Simulation summary

Within HSE06, a substitutional La impurity at the Hf site (La_Hf) in ferroelectric orthorhombic HfO2 (charge +1, spin 1, about C1 symmetry, nucleus: O with 1 O at 2.08 Å, 2 Hf at 2.10 to 2.11 Å and 1 La at 2.31 Å, 5.23 Å from the atom with the most spin) (remark: a lower, rearranged state exists; the defect's images may have set the spin's place; the electron may be partly the host's own) is found to have a Fermi contact hyperfine coupling a_iso of ¹⁷O of -28.9 MHz, a ¹⁷O anisotropic hfi parameter (A∥ − a)/2 of -44.0 MHz, an e²qQ/h for ¹⁷O of -9.10 MHz, an asymmetry parameter η of 0.38, a spin density integrated over the atom's Voronoi cell of 0.534 electrons and a site-projected net spin of s character (PAW sphere) of 0.011 electrons.

Within DD-PBE0 on HSE06 geometries, the complex formed by a substitutional Mg impurity at the Al site and a substitutional Ga impurity at the Al site (Mg_Al–Ga_Al) in sapphire (Al2O3) (charge +1, spin 1, about C1 symmetry, nucleus: O with 4 Al at 1.88 to 2.05 Å, 7.2 Å from the atom with the most spin) is found to have a Fermi contact hyperfine coupling a_iso of ¹⁷O of -12.5 MHz, a ¹⁷O anisotropic hfi parameter (A∥ − a)/2 of -13.7 MHz and a spin density integrated over the atom's Voronoi cell of 0.157 electrons.